Computed values

compound & space group & system & method & remark & result \\
\hline
H-LaBO3 & P21/m & (10-1) surface & r²SCAN & - & surface energy 0.78 J/m² \\
Ca$_{2}$AuP & P2$_{1}$/m & - & r²SCAN+rVV10 & - & density 5.49 g/cm³; energy above competing phases 25 meV/atom; cohesive energy 4.04 eV/atom \\
RbUCl$_{6}$ & R$\bar{3}$ & - & r²SCAN+rVV10 & - & energy of formation -2.15 eV per atom \\
Fe$_{2}$WO$_{6}$ & P4$_{2}$/mnm & - & r²SCAN+U+rVV10 & - & net moment 0.00 μB per atom \\
NaYO$_{2}$ & R$\bar{3}$m & - & r²SCAN & - & bulk modulus 90 GPa \\
In15WSe16S8 & Cm & - & HSE06 & - & theoretical band gap 1.24 eV \\
ZrPdSi & Pnma & no spin & r²SCAN & - & theoretical band gap 0.00 eV \\
Bi$_{3}$InSe$_{6}$ & Pm & (001) surface plane & r²SCAN+rVV10 & - & surface energy 0.15 J/m² \\
In3AlO6 & Ia-3 & (111) surface & r²SCAN & - & surface energy 1.00 J/m² \\
KInSe$_{2}$ & I$\bar{4}$2d & - & r²SCAN+rVV10 & - & energy of formation -1.06 eV per atom \\
Zr$_{4}$CoCu$_{3}$ & Pmm2 & - & r²SCAN & - & energy of formation -0.17 eV per atom \\
Nb$_{4}$Ru & C2/m & (100) surface plane & r²SCAN & - & surface energy 2.61 J/m² \\
LuAlO$_{3}$ perovskite & - & - & r²SCAN & - & electronic permittivity by r2SCAN 3.83 \\
Na$_{2}$MgSn & P6$_{3}$/mmc & (0001) surface plane & RPBE & - & adsorption energy of N by RPBE 1.62 eV \\
Sr$_{7}$Mo$_{4}$O$_{19}$ & C2/m & - & r²SCAN & - & density 5.48 g/cm³; energy above competing phases 13 meV/atom; cohesive energy 5.78 eV/atom \\
ThZr$_{2}$Fe$_{9}$ & R$\bar{3}$m & (01$\bar{1}$2) surface plane & r²SCAN & - & surface energy 2.24 J/m² \\
Mg4Zr & C2/m & - & r²SCAN & - & density 2.80 g/cm³; energy above competing phases 7 meV/atom; cohesive energy 2.51 eV/atom; states at Fermi level 0.41 per eV per atom \\
Sc6NpO12 & R-3 & - & r²SCAN & - & energy of formation -3.69 eV per atom \\
Zr$_{6}$Ni$_{16}$Si$_{7}$ G-phase & - & (100) surface plane, no spin & r²SCAN & - & surface energy 2.48 J/m² \\
Sc$_{4}$NiIr$_{3}$ & I4/mmm & (114) surface plane & r²SCAN & on (114), with the saddle 0.88 eV below the gas & barrier to splitting gaseous H2O in r2SCAN 0.00 eV \\
PdTlAs & P4/nmm & - & r²SCAN & - & energy of formation -0.23 eV per atom \\
AgGa & Pmmn & (010) surface plane & RPBE & relaxed again to a volume 10% larger than its try's & adsorption energy of H by RPBE 0.61 eV; adsorption energy of OH by RPBE 0.29 eV; adsorption energy of H less that of OH by RPBE 0.32 eV \\
BiSe$_{2}$ & R$\bar{3}$m & (10$\bar{1}$7) surface plane & r²SCAN+D4 & - & surface energy 0.12 J/m² \\
CdGaSbS & R3m & (01$\bar{1}$8) surface plane & r²SCAN+rVV10 & - & surface energy 0.61 J/m² \\